crystal  space group  theory  density of states at the Fermi energy [per eV per atom]
Nb3Mn8Al  Cm, monoclinic  r2SCAN  0.71
LaPdPt4  F-43m, cubic  r2SCAN  0.39
ScPd4Al3  R-3m  r2SCAN  0.39
MgIn2  P2/m, monoclinic  r2SCAN  0.39
Zr2CoRu  P4/mmm, tetragonal  r2SCAN  0.49
Rh2Pt8Ag  C2/m, monoclinic  r2SCAN  1.26
La3Cu4Al2  C2/m, monoclinic  r2SCAN  0.75
La3PtCu  C2/m  r2SCAN  0.86
AuIn2Ga2  P4/mbm, tetragonal  r2SCAN  0.38
LaCu3Rh4O12  Im-3, cubic  r²SCAN+U  0.15
Zr3PdSb7  Pnma, orthorhombic  r2SCAN  0.28
Tm5Si3C  P63/mcm, hexagonal  r2SCAN  0.66
YbRh2Si2  I4/mmm  r2SCAN  0.69
MnCu5Zn6  Immm, orthorhombic  r2SCAN  0.29
CaLaPd6  P-6m2, hexagonal  r2SCAN  0.35
Hf2Ni2Pt  P4/mbm, tetragonal  r2SCAN  0.72
Sc2TaIr9  P4/mmm  r2SCAN  0.92
BaPd2InSn  P4/nmm, tetragonal  r2SCAN  0.44
SrLa2Rh9  R-3m, rhombohedral  r2SCAN  1.00
MgAg2Ga4  Imm2, orthorhombic  r2SCAN  0.36
La2AuGe3  Fmmm  r2SCAN  0.34
Nb3MoGa  Imma  r2SCAN  0.57
ZrPt2Zn2  P21/m, monoclinic  r2SCAN  0.33
Zr2FeGe2  P4/mbm, tetragonal  r2SCAN  0.32
K3Ag2PdCl9  P-3m1, trigonal  r²SCAN+rVV10  0.16
MgCo6AsP3  Amm2, orthorhombic  r2SCAN  0.40
Pd2Pt6B  Fm-3m, cubic  r2SCAN  1.21
Ba2PdSn6  P-3m1, trigonal  r2SCAN  0.36
Mg3Ag3AuZn2  P-62m, hexagonal  r2SCAN  0.25
Ca19In8N7  Fm-3m, cubic  r2SCAN  0.16
La6RhAu2C  P21/c, monoclinic  r2SCAN  0.94
Sc6Ag5Zn  Immm, orthorhombic  r2SCAN  0.66